Computed values

compound  symmetry  system  method  remark  result
Cs3BSe3  R-3c  -  G₀W₀@r2SCAN  -  calculated band gap by G0W0 3.90 eV
B₃AsP₂  No. 36  -  the study of doping limits (r2SCAN, against HSE06's band edges)  -  p-type doping limit above the valence-band top -1.18 eV; n-type doping limit below the conduction-band bottom -0.20 eV
Li₂Tl₂GeS₄  No. 21  -  r²SCAN  -  volume 24 Å³ per atom
Y₂Sc₃RuSn₂  No. 123  -  r²SCAN  -  density 5.54 g/cm³; energy above competing phases -20 meV/atom; cohesive energy 4.90 eV/atom; states at Fermi level 0.47 per eV per atom
Hf₉N₁₀  No. 2  -  r²SCAN  -  volume 12 Å³ per atom
LaBiNiGeO₆  No. 146  -  r2SCAN+U  -  bulk modulus 157 GPa
La₄Pt₂ThTe₈  No. 82  -  r2SCAN+rVV10  -  energy of formation -1.5 eV per atom
Sn₂Ge₉Si₄  No. 20  -  HSE06  -  calculated band gap 1.1 eV
Ba₂VS₄  No. 62  -  HSE06  -  calculated least direct gap 1.38 eV
Ga₃Al₂O₆(AsO₄)  No. 148  -  r2SCAN+rVV10  -  energy of formation -2.3 eV per atom
OsSi22O44(PO4)  C2  -  r²SCAN  the magnetic order is undecided  largest atomic moment 1.41 μB; magnetisation 0.04 T
Na₂Th₂Ir₅Si₅  No. 129  -  r2SCAN+rVV10  -  energy of formation -0.9 eV per atom
LaCdAsSe (011̄2) surface  No. 156  -  r2SCAN+rVV10  -  surface energy 0.6 J/m²
ScHf4TaO12  Cmm2  -  HSE06  -  net moment 0.0 μB per atom
YRh₃ (101̄1) surface  No. 166  -  r²SCAN  -  work function 3.2 eV
PdPS (100) surface  No. 60  slab: large  RPBE  -  adsorption energy of H by RPBE 1.36 eV; adsorption energy of S by RPBE 1.44 eV; adsorption energy of H less that of S by RPBE -0.08 eV
MgAs₂O₅  No. 2  -  r²SCAN  -  energy of formation -1.8 eV per atom
Lu₃Fe₅O₁₂ garnet  -  -  r2SCAN+U  -  volume 12 Å³ per atom
Rb7Pb4O12  P-1  -  r²SCAN  -  bulk modulus 33 GPa
HfTi3GeSi7  P-1  -  r²SCAN  -  energy of formation -0.5 eV per atom
Cu₃GaAl₈O₁₅  No. 8  -  r²SCAN  -  volume 10 Å³ per atom
NbW₂B (131) surface  No. 63  -  PBEsol  -  surface energy 3.7 J/m²
NiAs-type CoSb (202̄1) surface  -  slab: large  r²SCAN  -  adsorption energy of H by r2SCAN -0.52 eV; adsorption energy of S by r2SCAN -0.85 eV; adsorption energy of H less that of S by r2SCAN 0.32 eV
SrAl₂C₂  No. 38  -  HSE06  -  calculated least direct gap 2.00 eV; calculated band gap with spin-orbit coupling 2.00 eV